Calculations on demicheleite-(Br) (bismuth thiobromide) (#62) (+1.2% axial strain in the [010] direction) with DFT-LDA yield a mean electron effective mass of 0.39 electron masses. With GGA-PBE, we obtain for a 2D slab of Al₂BN₃ (under an in-plane biaxial strain of -2%) an energy relative to the unstrained cell of 25.42 meV/atom and a mean in-plane stress, positive in tension of -5.519 N/m. Calculations on ThCr2Si2-type Pd₂LaAs₂ with PET-OMAD-S (machine-learned potential) yield a volume of 19.1 Å³ per atom. Calculations on AlBN₂ (#12) with rev-vdW-DF2 yield a formation energy of -0.94 eV per atom.